Calculated properties

According to HSE06 hybrid DFT, Cs2HfF6 (space group P-3m1, #164) (remark: doubtful: it includes the strain energy of another functional's geometry) has a formation energy of -3.58 eV/atom.

According to HSE06+D3(BJ), PdPtS4Cl4 (space group P-1, #2) has a formation energy of -0.46 eV/atom.

According to SevenNet-0 (machine-learned potential), PdPt7In4 (space group P-1, #2) has a formation energy of -0.42 eV/atom.

At the SG4 level, Cu3PSe4 (space group P-43m, #215) shows a formation energy of -0.09 eV/atom.

At the DFT (PBEsol) level, CdHfSb (space group P4/nmm, #129) shows a formation energy of -0.31 eV/atom.

At the DFT (PBEsol) level, La2Se2HF (space group P-6m2, #187) shows a formation energy of -2.29 eV/atom.

At the optB86b-vdW level, YPtAu2 (space group P4/mmm, #123) shows a formation energy of -0.70 eV/atom.

According to DFT (PBEsol), KYO2 (space group P6_3/mmc, #194) has a formation energy of -2.87 eV/atom.

According to r2SCAN meta-GGA, CeAu2Al (space group Fm-3m) (remark: doubtful) has a formation energy of -0.63 eV/atom.

At the r²SCAN+D3(BJ) level, Pd2Te2I3Br (space group Pm, #6) shows a formation energy of -0.47 eV/atom.

According to DFT-LDA, SrPtGe3 (space group I4mm, #107) has a formation energy of -0.69 eV/atom.

At the r2SCAN meta-GGA level, SrCa2Tl2As4 (space group C2/m, #12) shows a formation energy of -0.79 eV/atom.

According to AM05, Ag3BiSe4 (space group C2/m, #12) has a formation energy of -0.12 eV/atom.

According to DFT (PBEsol), Hg3Zn3SeS3Te2 (space group Cm, #8) has a formation energy of -0.36 eV/atom.

At the DFT (PBEsol) level, Rb2Li2SSe (space group P4mm, #99) shows a formation energy of -1.21 eV/atom.

At the r2SCAN meta-GGA level, Mo2TiTe6 (space group R-3, #148) (remark: doubtful: it includes the strain energy of another functional's geometry) shows a formation energy of -0.34 eV/atom.

At the PET-OMAD-S (machine-learned potential) level, YScPd2Ga2 (space group P-3m1, #164) shows a formation energy of -0.89 eV/atom.

At the PET-OMat-S+D3(BJ) (machine-learned potential) level, Mg2HgZn5S8 (space group P3m1, #156) shows a formation energy of -0.93 eV/atom.

According to HSE06 hybrid DFT, Fe5W3 (space group R32, #155) has a formation energy of 0.37 eV/atom.

According to DFT-LDA, Ti3CuRh2 (space group P4/mmm, #123) (remark: doubtful: it includes the strain energy of another functional's geometry) has a formation energy of -0.51 eV/atom.

According to DFT-LDA, GePb4C (space group Cm, #8) (remark: doubtful: it includes the strain energy of another functional's geometry) has a formation energy of 0.64 eV/atom.

According to PET-MAD-S 1.6 (machine-learned potential), GaAlPSb (space group Pmm2, #25) has a formation energy of -0.36 eV/atom.

According to HSE06 hybrid DFT, K3Au2Br (space group P4/mmm, #123) (remark: doubtful: it includes the strain energy of another functional's geometry) has a formation energy of -0.75 eV/atom.

According to HSE06 hybrid DFT, MgBeZn2O4 (space group I-42m, #121) has a formation energy of -2.11 eV/atom.

At the DFT-LDA level, Zr2TiS6 (space group C2/m, #12) shows a formation energy of -1.79 eV/atom.

At the r2SCAN meta-GGA level, MgCd7S8 (space group P3m1, #156) shows a formation energy of -0.93 eV/atom.

At the DFT (PBEsol) level, Lu2ScInN4 (space group P4/mmm) shows a formation energy of -1.41 eV/atom.

At the revTPSS level, CaHfNbIr2 (space group I-4m2, #119) shows a formation energy of -0.48 eV/atom.

According to HSE06 hybrid DFT, Pd4GeSi (space group P4mm, #99) has a formation energy of -0.73 eV/atom.

According to SOGGA, LaAu2Si2 (space group I4/mmm) has a formation energy of -0.66 eV/atom.

At the optB86b-vdW level, Cu2CdSiSSe3 (space group Cm, #8) (remark: doubtful: it includes the strain energy of another functional's geometry) shows a formation energy of -0.41 eV/atom.

According to PET-OMat-S+D3(BJ) (machine-learned potential), Ga5P2Sb3 (space group I-4m2, #119) has a formation energy of -0.15 eV/atom.